tetragonal manganese aluminum chromium oxide Mn₃Al₄Cr₂O₁₂ in I4₁/amd, #141 by r²SCAN => heat of formation -2.74 eV/atom
monoclinic sodium copper oxide NaCuO₂ in P2₁/c, #14 by r2SCAN+U+rVV10 => shear elastic modulus 47 GPa, Young modulus 118 GPa
triclinic Cs₁₂Ag₅BiCuV₅Te₂₄ in P1, #1 by HSE06 => theoretical band gap E_g 1.32 eV
tetragonal Hf₁₅Ni₂₉CdAl₁₅ intermetallic in I4̄, #82 by r²SCAN => heat of formation -0.60 eV/atom
Ti2Cd2B3 in P-3m1 by r2SCAN+rVV10, quasi-harmonic to first order => r2SCAN-calculated mean Grüneisen constant at 300 K 1.89, α_V B_T (300 K, r²SCAN) 4.56 MPa/K
tetragonal Zr₂Ir₄ZnAl intermetallic in I4/mmm, #139 by r²SCAN => V/N 15.7 Å3/atom
orthorhombic LaPrNi₈Ru₂ intermetallic in Pmmm, #47 by r²SCAN (remark: 4f moments left out) => site magnetic moment (max.) 1.11 μ_B, magnetization 0.41 T, abs(P(E_F)) 41 %, min(E_non-FM) − E_FM 37 meV per magnetic atom
orthorhombic Nb₂Si₂AsP in Pmma, #51 by r²SCAN => magnetic moment per atom 0.00 μ_B/atom
FeCo4Ge in Cmme by r²SCAN => magnetic moment per atom 1.59 μ_B/atom
Al2Mo3O12 in Ia-3d by r2SCAN+U+rVV10 => shear elastic modulus 39 GPa, Young modulus 98 GPa
orthorhombic barium strontium iodide BaSrI₄ in P2₁2₁2₁, #19 by r2SCAN+rVV10 => incompressibility 18 GPa
Hf3GaC2 in P-3m1 by r²SCAN => V/N 14.9 Å3/atom
tetragonal BeSiP₂ in I4̄2d, #122 by HSE06+D3 => theoretical band gap E_g 1.74 eV
monoclinic Li₄₇TcO₂₃N in Pm, #6 by PBE0 => V/N 7.9 Å3/atom
Co7GeF16 in Pm by r2SCAN+U => V/N 12.1 Å3/atom
β-K2SO4-type Ba₂SiO₄, H at an interstitial site by derived from the study of a defect (r2SCAN, against HSE06's band edges), and from the study of self-trapping (r2SCAN, with the carrier's self-interaction removed) => ΔE for replacing h⁺ with H⁺ -1.25 eV